First-principles data

Calculations on monoclinic strontium calcium gallium arsenide (SrCa5Ga4As8) in C2, monoclinic with PBEsol yield an electron effective mass m* of 0.31 m_0.
Calculations on tetragonal lithium magnesium thallium fluoride (LiMgTlF4) in I4mm, tetragonal with mBEEF yield an electron effective mass m* of 0.64 m_0.
Calculations on tetragonal lutetium scandium vanadium oxide (LuScV2O8) in I-4m2, tetragonal with PBEsol yield an electron effective mass m* of 1.07 m_0.
With HSE12, we obtain for rhombohedral potassium lithium antimonide (KLi2Sb) in R-3m, rhombohedral an electron effective mass m* of 0.24 m_0.
Calculations on NaScH4 in Cmcm with PBEsol yield an electron effective mass m* of 0.92 m_0.
With GAM, we obtain for HfTiSe4 in Pmn21 (remark: doubtful: the gap is so narrow that the bands may be inverted) an electron effective mass m* of 0.63 m_0.
With vdW-DF-cx, we obtain for tetragonal AgAu2TlTiS4 in P-42m, tetragonal (remark: doubtful) an electron effective mass m* of 0.91 m_0.
With r2SCAN, we obtain for Rb3KTe2 in P-4m2 an electron effective mass m* of 0.32 m_0.
Calculations on cubic gold vanadium selenide (Au3VSe4) in P-43m, cubic with PBEsol yield an electron effective mass m* of 0.49 m_0.
Calculations on PoTe3Cl4 in Cm with r²SCAN+D3(BJ)-ATM yield an electron effective mass m* of 0.24 m_0.
Calculations on trigonal CsMgSbCl6 in P312, trigonal with PBEsol yield an electron effective mass m* of 1.30 m_0.
Calculations on cubic tantalum indium fluoride (TaInF6) in Fm-3m, cubic with HSE06 yield an electron effective mass m* of 2.51 m_0.